DFT results

crystal	space group	case	method	remark	result	experimental value
trigonal Ba3SrRh2O9	P-3m1	at 6 GPa	DFT (r2SCAN)	-	V/N 15 A^3/atom	-
orthorhombic Au3GeS4	Pmn21	-	DFT-PBEsol	-	electronic density of states near the Fermi level (within about 0.4 eV) 0.467 states/eV per atom	-
tetragonal ordered Cs0.5K0.5GaPb	P4mm	-	hybrid DFT (HSE06)	doubtful: the k-mesh, or the interpolation on it, may be too coarse	electronic density of states near the Fermi level (within about 0.2 eV) 0.184 states/eV per atom	-
zinc-blende AlAs	F-43m	-	DFT (r2SCAN)	-	lattice parameter a 5.678 angstrom; theoretical density 3.698 g/cm³; nearest-neighbor distance averaged over all atoms 2.459 angstrom	a = 5.66 Å (zincblende, 291 K), density 3.76 g/cm³ (zincblende)
tetragonal Au3PSe4	I-42m	-	vdW-DF3-opt1	-	E_f 0.1 eV atom⁻¹	-
triclinic C8H5ClAs4	P-1	-	PET-OMat-S+D3(BJ) (machine-learned potential)	doubtful: it relaxed to a cell whose proportions differ from the given one's by over 8%	V/N 14 A^3/atom	-
CaF2	Fm-3m	-	TASK	-	directionally averaged hole effective mass (harmonic mean) 2.135 m_0	-
monoclinic Cd2Ta3O8	C2/m	on the lattice of Mg2Ta3O8	DFT (r2SCAN)	-	nearest-neighbor distance averaged over all atoms 2.005 angstrom; ⟨d⟩ from the Cd site to its 6 NNs 2.235 angstrom	-
orthorhombic Ti3Sn	-	-	AM05	-	V/N 17 A^3/atom	-
monoclinic Fe2Pd8Ni	C2/m	-	EAM (force field)	-	V/N 14 A^3/atom	-
cubic Nb15Al	Pm-3m	-	OFR2	-	calculated VBM–CBM gap 0.0 eV	-
Mo3GaC2	P63/mmc	-	hybrid DFT (HSE06)	-	V/N 12 A^3/atom	-